With GGA-PBE, we obtain for rhombohedral CsAsF₆ [R3̄, no. 148] a calculated energy gap of 4.92 eV.